DFT results

Calculations on NbNaS<sub>2</sub> [P-6m2] (-3% biaxial strain parallel to (0001), zero out-of-plane strain) with HSE06 hybrid DFT (remark: doubtful) yield a directionally averaged hole effective mass (harmonic mean) of 0.650 m_0.
With WC, we obtain for ZrOs2Sn [Fm-3m] a directionally averaged hole effective mass (harmonic mean) of 0.130 m_0.
With DFT (PBEsol), we obtain for Sr2NiPdS4 [C2/m] (on the lattice of Sr2NiPdSe4) (remark: doubtful: the gap is so narrow that the bands may be inverted) a directionally averaged hole effective mass (harmonic mean) of 2.918 m_0.
Calculations on Be<sub>4</sub>NaAs<sub>3</sub> [R-3m] with SCAN+rVV10 yield a directionally averaged hole effective mass (harmonic mean) of 0.328 m_0.
With MS2, we obtain for SbNO [I2<sub>1</sub>2<sub>1</sub>2<sub>1</sub>] (uniaxial ε_[001] = -4.5%, ε<sub>⊥</sub> = 0) a directionally averaged hole effective mass (harmonic mean) of 3.403 m_0.
Calculations on InY<sub>3</sub>S<sub>6</sub> [Cmc2<sub>1</sub>] (uniaxially strained by -2.25% along [100]) with DFT-LDA yield a directionally averaged hole effective mass (harmonic mean) of 0.581 m_0.
Calculations on CaS2C2O6F6 [R-3] with rev-vdW-DF2 (remark: doubtful) yield a directionally averaged hole effective mass (harmonic mean) of 5.238 m_0.
Calculations on Li2MgSnTe4 [I-4] with rSCAN yield a directionally averaged hole effective mass (harmonic mean) of 0.453 m_0.
Calculations on BiScPb<sub>2</sub>O<sub>6</sub> [R-3] (uniaxially strained by +1.5% along [0001]) with r2SCAN meta-GGA (remark: doubtful) yield a directionally averaged hole effective mass (harmonic mean) of 1.615 m_0.
Calculations on HgZnSSe [P63mc] with TASK yield a directionally averaged hole effective mass (harmonic mean) of 0.328 m_0.
With DFT (PBEsol), we obtain for TlNa<sub>2</sub>Br<sub>3</sub> [Immm] a directionally averaged hole effective mass (harmonic mean) of 0.640 m_0, a G<sub>VRH</sub> of 9.33 GPa, a Young's modulus (Voigt–Reuss–Hill average) of 24.34 GPa, a Voigt-Reuss-Hill Poisson ratio ν<sub>VRH</sub> of 0.305 and a v<sub>L</sub> (polycrystal) of 2.689 km s⁻¹.
Calculations on Al<sub>3</sub>In<sub>2</sub>As<sub>3</sub>Sb<sub>2</sub> [Imm2] ((001) biaxial strain, ε = +0.5%) with r2SCAN meta-GGA yield a directionally averaged hole effective mass (harmonic mean) of 0.171 m_0, an energy relative to the unstrained structure of 0.374 meV/atom and an average in-plane stress (tensile positive) of 0.442 GPa.
Calculations on Al4GaAs5 [I-4] with DFT (PBEsol) yield a directionally averaged hole effective mass (harmonic mean) of 0.204 m_0.
With DFT-LDA, we obtain for Pb<sub>2</sub>SrTe<sub>2</sub>Se [Immm] a directionally averaged hole effective mass (harmonic mean) of 0.193 m_0.
With mBJ, we obtain for ZrPbO<sub>3</sub> [Amm2] (under +4.5% shear between [100] and [010]) a directionally averaged hole effective mass (harmonic mean) of 0.704 m_0.
With DFT-LDA, we obtain for K2MnBr4 [I4/mmm] (remark: not the ground state) a directionally averaged hole effective mass (harmonic mean) of 0.481 m_0 and a maximum atom-resolved spin moment of 4.278 μB.
Calculations on C14H18Ag2Cl4N2 [C2/m] with r2SCAN+D3(BJ) (remark: doubtful) yield a directionally averaged hole effective mass (harmonic mean) of 2.893 m_0.
With LAK, we obtain for NbAlBa<sub>2</sub>O<sub>6</sub> [Fm-3m] (remark: doubtful) a directionally averaged hole effective mass (harmonic mean) of 1.273 m_0.
With vdW-DF2, we obtain for C<sub>18</sub>H<sub>12</sub>N<sub>4</sub> [P-1] ((001) biaxial strain, ε = +1.5%) (remark: doubtful) a directionally averaged hole effective mass (harmonic mean) of 1.052 m_0.
With r2SCAN meta-GGA, we obtain for TiBaS<sub>4</sub> [C2/c] (remark: doubtful) a directionally averaged hole effective mass (harmonic mean) of 1.148 m_0.
With r2SCAN+rVV10, we obtain for C<sub>2</sub>BrNO [P-1] (using the C<sub>2</sub>ClNO cell parameters) (remark: doubtful) a directionally averaged hole effective mass (harmonic mean) of 2.952 m_0.
With HISS, we obtain for C3H3N7S3 [P-1] (at 4.5 GPa) (remark: doubtful) a directionally averaged hole effective mass (harmonic mean) of 1.989 m_0.
Calculations on Sb<sub>4</sub>S<sub>2</sub>TeSeCl<sub>4</sub> [Cm] with TASK yield a directionally averaged hole effective mass (harmonic mean) of 1.480 m_0.
With r2SCAN+rVV10, we obtain for C<sub>8</sub>H<sub>32</sub>B<sub>6</sub>CrO<sub>2</sub> [P2<sub>1</sub>/c] (at 3 GPa) (remark: not the ground state; doubtful: the run may have ended in a false, metastable or unconverged electronic or spin state) a directionally averaged hole effective mass (harmonic mean) of 8.776 m_0 and a maximum atom-resolved spin moment of 1.599 μB.